Formula, Space group, Theory, Result
In4Ba5Te4S7, Imm2, r2SCAN+rVV10, modulus of elasticity in shear 17.1 GPa; E-modulus 44.4 GPa; transverse contraction ratio 0.30; ρ 4.94 g/cc; bulk modulus 36.1 GPa; Ranganathan–Ostoja-Starzewski anisotropy index 0.64
LaSeO3Cl, Pnma, r2SCAN meta-GGA, distance to the convex hull 0.0 meV/atom; E_coh 4.93 eV/atom; ρ 3.94 g/cc
C2H2KN9, P2_1/c, r2SCAN+rVV10, hole effective mass mh* at 6° to the [10−1] axis 2.6 m0; hole effective mass mh* at 2° to the [101] axis 4.0 m0
SrTe3, P4/mmm, r2SCAN+rVV10, density of states at the Fermi level with spin-orbit coupling 0.30 per eV per atom
Sr2IrAgN, P4/mmm, r2SCAN meta-GGA, N-site Vzz -4.13 ×10²¹ V/m²; asymmetry parameter of the electric field gradient at N 0.00; magnitude of the N quadrupole coupling constant 2.04 MHz; highest NQR transition frequency for N 1.53 MHz
V2PbNa2O7, R32, r2SCAN meta-GGA, V-site Vzz 1.26 ×10²¹ V/m²; asymmetry parameter of the electric field gradient at V 0.00; magnitude of the V quadrupole coupling constant 1.58 MHz; highest NQR transition frequency for V 0.339 MHz
HfTiRu, Imma, r2SCAN meta-GGA, ratio of absorption cross-section to particle volume for a small sphere suspended in water at wavelengths of 400 to 700 nm 11 μm²/μm³; ratio of absorption cross-section to particle volume for a small sphere suspended in water at wavelengths of 700 to 1350 nm 3.7 μm²/μm³
MnPd2Au, Fm-3m, r2SCAN meta-GGA, calculated band gap with SOC 0.00 eV